First-principles data

CaLaAgAl (space group F-43m); r2SCAN; volume: 27 Å³/atom
triclinic V2Te2O7F2 (space group #2); r2SCAN+U+rVV10; electrons per atom (filled shells, V 3d): 3.0; band centre from the valence band top (filled shells, V 3d): -3.16 eV; electrons per atom (filled shells, Te 5s): 1.4; band centre from the valence band top (filled shells, Te 5s): -9.12 eV; electrons per atom (filled shells, Te 5p): 1.7; band centre from the valence band top (filled shells, Te 5p): -5.65 eV
triclinic SrRuO4Cl (space group #2); HSE06; calculated band gap: 1.6 eV
monoclinic Y2NiRhO6 (space group #14); r2SCAN+U; net moment: 0.1 μB/atom